r²SCAN+rVV10 run on Hf-site co-substituted SrHfO3 perovskite (1 Zn + 2 Nb, 8-f.u. cell), lowest-energy configuration in the search, zero-stress geometry, symmetry P-1 (remark: not checked against measurements) finished: avg. bond distance for Sr = 2.697 Å, smallest nearest-neighbor distance around Sr = 2.485 Å, effective coordination number (ECoN) of Sr = 8.7, greatest distance of any Sr atom from its ideal site = 0.25 Å, avg. bond distance for Zn = 2.103 Å, smallest nearest-neighbor distance around Zn = 2.036 Å
r²SCAN+rVV10 run on perovskite SrHfO3 with 1 W for Hf and 1 Sr vacancy in 8 formula units, lowest arrangement found, stress-free, space group P1 (remark: not checked against measurements) finished: avg. bond distance for Sr = 2.706 Å, smallest nearest-neighbor distance around Sr = 2.467 Å, effective coordination number (ECoN) of Sr = 9, greatest distance of any Sr atom from its ideal site = 0.19 Å, avg. bond distance for Hf = 2.070 Å, smallest nearest-neighbor distance around Hf = 2.027 Å